Calculated properties

LaY2Pt in Pnma by r2SCAN -> N_5d(EF) of La in states/(eV·La atom) 0.93, N_4f(EF) of La in states/(eV·La atom) 0.091, N_4d(EF) of Y in states/(eV·Y atom) 0.76, N_5d(EF) of Pt in states/(eV·Pt atom) 0.11
Ta-W-Al compound Ta6W5Al in Immm, #71 by r2SCAN -> mean Ta Bader volume 15.3 Å3, mean W Bader volume 19.5 Å3, mean Al Bader volume 12.6 Å3
strontium copper hydride SrCuH3 in Cmc2_1, #36 by r2SCAN -> me* along a 0.31 mₑ, electron m* (∥ b) 1.2 mₑ, electron effective mass along [001] 1.3 mₑ
Ho-Pd-Tl compound HoPdTl in P-62m, #189 by r2SCAN -> mean imaginary dielectric constant ε₂ due to interband transitions at wavelengths of 800 to 2500 nm 30
LiCaMnH8 in I-4 by r2SCAN -> in-plane (ab) electron effective mass 1.8 mₑ, electron effective mass along [001] 1.2 mₑ
cesium yttrium cobalt bromide CsYCoBr6 in C2, #5 by r2SCAN+U+rVV10 -> m*h,b 3.7 mₑ, m*h,a 3.9 mₑ, effective mass of holes in the c direction 18 mₑ
Ru-Rh compound RuRh5 in P4/mmm, #123 by r2SCAN -> lightness in the CIE L*a*b* color space 92, CIELAB a* 0.00, b* coordinate in CIELAB colour space 3, metric chroma C*ab 3
barium ruthenium copper nitride Ba2RuCuN in P4/mmm, #123 by r2SCAN+rVV10 -> real permittivity ε′ at 633 nm -2.9, ε2 at 633 nm 12